First-principles data

[rev-vdW-DF2] surface-bound CHCHCH on silicon-terminated tetragonal WSi2(112): shortest bond from adsorbate C to surface Si = 1.86 Å, shortest bond from adsorbate C to surface W = 2.31 Å, longest C-H bond length within the adsorbate = 1.11 Å, longest C-C bond length within the adsorbate = 1.48 Å